DFT results

SiGe (space group P-3m1), -1.5% uniaxial strain along [0001] by DFT (PBEsol) → average Poisson strain 0.245 %